First-principles data

LC-ωPBE-D3(BJ)/SMD//B3LYP-D4 gives the aqueous cleavage of the In-As bond of In(OH)2(H2O)-AsH2 (a cluster model of InAs) by HF (no further explicit waters, etchant at 1 mol/L, a second alternative to the lowest path found, a path on which the metal first binds the new group) (remark: this method missed its lab check; the metal has fewer neighbors than in many solids, so may react far more easily than its film; the metal may hold too few waters; ωB97M-V's barriers on metals are below measured ones) a Gibbs energy barrier at 25 °C (largest rise from the reactants or any minimum reached first) of 115.0 kJ/mol. ωB97M-V/C-PCM//B3LYP-D4 gives aqueous-phase rupture of the Si–O linkage by H2O, facilitated by H<sub>3</sub>PO<sub>4</sub>, in tin silicate modeled as the cluster Si(OH)<sub>3</sub>-OSn(OH)<sub>3</sub> (3 additional explicit H₂O, etchant at 1 mol L⁻¹, associative reaction path) (remark: this method missed its lab check; the metal has fewer neighbors than in many solids, so may react far more easily than its film; the metal may hold too few waters; forms with a further bridge, which can be much lower, were left out) a Gibbs energy barrier at 25 °C (largest rise from the reactants or any minimum reached first) of 77.3 kJ/mol and a log10 of the Eyring rate per bond in s⁻¹ (25 °C, 1 mol/L of etchant) of -0.8.